pristine Mo(110), Mo(CO)6 adsorbed on a full inhibitor layer of iodoethane (bound by EtI → C2H5* + I*; 2.6 per nm²), 1.54 nm² cell
functional: transition-state theory on optB88-vdW//r²SCAN+rVV10
remark: not checked against measurements; it binds more strongly between the inhibitors; the inhibitors move aside, over an unknown barrier; with estimated vibrations
log10(k_des/s⁻¹) for molecular desorption at 150 °C: 11.7

pristine Cu(111), reaction Al(iBu)3 → C12H26Al* + H* (by C-H scission; Al(iBu)3 = triisobutylaluminium) at a full inhibitor layer of aniline (bound by aniline → C6H6N* + ½ H2; 5.4 per nm²), less one molecule per cell,, 1.48 nm² cell, gas at 10 Pa
functional: transition-state theory on rev-vdW-DF2//r²SCAN+rVV10
remark: not checked against measurements; assumes that the H is carried off; with estimated vibrations
log10 of the site-normalised net rate (s⁻¹) at 150 °C, parallel reactions not considered: -15.0
log10 of the site-normalised net rate (s⁻¹) at 250 °C, parallel reactions not considered: -12.6
log10 of the site-normalised net rate (s⁻¹) at 350 °C, parallel reactions not considered: -10.9

clean C54-TiSi2(001), reaction [C2H5O]* + MoCl5 → Cl* + [C2H5O]MoCl4 at a full inhibitor layer of ethanol (bound by EtOH → C2H5O* + H*; 5.1 per nm²), 1.57 nm² cell
functional: r²SCAN+rVV10
remark: an unconfirmed saddle; the slab has a lower form
Mo–O distance between the reacting atoms in the transition state: 2.00 Å
Mo–Cl distance between the reacting atoms in the transition state: 2.58 Å
Cl–Ti distance between the reacting atoms in the transition state: 2.53 Å
O–Ti distance between the reacting atoms in the transition state: 2.70 Å

a-HfO2 (6.7 OH/nm²), reaction [C2H3O2]* + HfCpCl3 → Cl* + [C2H3O2]Hf(C5H5)Cl2* (HfCpCl3 = trichloro(cyclopentadienyl)hafnium) at a full inhibitor layer of acetic acid (bound by AcOH + OH* → C2H3O2* + H2O; 6.7 per nm²), less one molecule per cell,, 1.19 nm² cell, gas at 10 Pa
functional: transition-state theory on rev-vdW-DF2//r²SCAN+rVV10
remark: not checked against measurements; an unconfirmed saddle; one patch of a glass that a learned potential made; other bonds change too; with estimated vibrations
log10 of the rate constant from the adsorbed state in s⁻¹ at 250 °C: 0.5